Calculated properties

[r²SCAN] Pt5BaSi2 (Immm): width of the hyperbolic frequency range = 0.00 eV, ⟨ε_2^inter⟩ (800–2500 nm) = 36
[r²SCAN] Co3Sn5Sb (P2/m), 119Sn Mössbauer spectrum: mean IS (vs. CaSnO3 or SnO2) = 2.25 mm/s
[r²SCAN] YSe2 (P21/c): electron effective mass along b = 0.31 m_0, c-axis electron effective mass = 0.38 m_0, electron mass parallel to the a-axis = 0.61 m_0
[r²SCAN] SnGa3Rh2Ca2 (Cm): ε′(633 nm) = -4.1, dielectric loss factor ε″ at 633 nm wavelength = 11
[r²SCAN] Sn2RuTi6 (P-62m): avg. Bader vol. (Ti) = 13.0 Å³, avg. Bader vol. (Ru) = 25.9 Å³, avg. Bader vol. (Sn) = 28.5 Å³
[r²SCAN] AlIn2F9 (P321): electron density-of-states effective mass = 0.53 m_0, effective density of states in the conduction band at 300 K = 9.6e+18 cm⁻³, splitting between the lowest and second-lowest conduction bands = 3.14 eV, m_h* = 4.5 m_0, hole density-of-states effective mass = 13 m_0, N_v at 300 K = 1.2e+21 cm⁻³
[r²SCAN] Ru6Ti5Sb (Immm): 400–700 nm absorption cross section per volume of a sphere in water in the small-particle limit = 6.8 μm²/μm³, 700–1350 nm absorption cross section per volume of a sphere in water in the small-particle limit = 1.9 μm²/μm³
[r²SCAN] Au6Pd2Ta (C2/m): elastic constant C46 = 0.7 GPa